First-principles data

## MgMn2Au2Sn [Imm2]
r2SCAN results
remark: not the ground state; doubtful: two programs disagree under PBEsol
energy of mixing ΔE_mix (reference states: MgMn4Sn and MgAu4Sn, both in space group F-43m): -341.8 meV per atom